Computed values

At the r2SCAN meta-GGA level, Cs4Mn3V4O15 (C2/m) shows a calculated band gap of 1.31 eV.
At the r2SCAN meta-GGA level, Li3Ta3Pd2Pt4 (Cm) shows a calculated band gap of 0.00 eV.